{"compound": "orthorhombic TaVAu₁₀", "space_group": "Imm2", "method": "hybrid DFT (HSE06)", "remark": "not the ground state", "density of states within about 0.4 eV of the Fermi energy [states/eV per atom]": 0.350, "spin polarization P close to the Fermi level [%]": -0.33, "largest single-site spin moment (m_max) [μB]": 2.661}
{"compound": "trigonal Ir₂Ni", "space_group": "P3̄m1", "method": "DFT-LDA", "density of states within about 0.4 eV of the Fermi energy [states/eV per atom]": 1.291, "largest single-site spin moment (m_max) [μB]": 0.002}
{"compound": "trigonal Ni₄Bi₃PTe₄", "space_group": "P3m1", "method": "r²SCAN+rVV10", "density of states within about 0.4 eV of the Fermi energy [states/eV per atom]": 0.425, "maximum zone-centre phonon frequency ω_max of the modelled cell [cm⁻¹]": 294.3, "mixing energy relative to NiPTe and NiBiTe in the P3m1 structure [meV per atom]": 4.086}
{"compound": "Ce3Ni2O6", "space_group": "I4/mmm", "method": "WC", "density of states within about 0.4 eV of the Fermi energy [states/eV per atom]": 1.370, "spin polarization P close to the Fermi level [%]": 51.20, "largest single-site spin moment (m_max) [μB]": 0.512}
{"compound": "Cu2CdGeSe2Te2", "space_group": "Fmm2", "method": "MS2", "density of states within about 0.4 eV of the Fermi energy [states/eV per atom]": 0.110}
{"compound": "tetragonal PdPtAgGa", "space_group": "I4/mmm", "method": "vdW-DF3-opt2", "density of states within about 0.4 eV of the Fermi energy [states/eV per atom]": 0.277, "mixing energy relative to Pt₂AgGa and Pd₂AgGa in the P4/mmm structure [meV per atom]": -12.04}
{"compound": "trigonal W₃Mo₃Al₂C₄", "space_group": "P3m1", "method": "hybrid DFT (HSE06)", "density of states within about 0.4 eV of the Fermi energy [states/eV per atom]": 0.593}
{"compound": "orthorhombic WNbS₂Se₂", "space_group": "Amm2", "method": "rVV10", "density of states within about 0.4 eV of the Fermi energy [states/eV per atom]": 0.498, "maximum zone-centre phonon frequency ω_max of the modelled cell [cm⁻¹]": 377.0}
{"compound": "tetragonal Fe₂GaAl", "space_group": "I4/mmm", "method": "DFT (PBEsol)", "density of states within about 0.4 eV of the Fermi energy [states/eV per atom]": 1.119, "spin polarization P close to the Fermi level [%]": -57.65, "largest single-site spin moment (m_max) [μB]": 0.705}
{"compound": "monoclinic scandium disilicide", "space_group": "P2₁/m", "method": "r²SCAN+D3(BJ)", "density of states within about 0.4 eV of the Fermi energy [states/eV per atom]": 0.368}
{"compound": "monoclinic V₁₀CuAg", "space_group": "C2/m", "method": "rev-vdW-DF2", "density of states within about 0.4 eV of the Fermi energy [states/eV per atom]": 1.125}
{"compound": "La5YAu4Hg2", "space_group": "I4mm", "method": "hybrid DFT (HSE06)", "density of states within about 0.4 eV of the Fermi energy [states/eV per atom]": 0.694}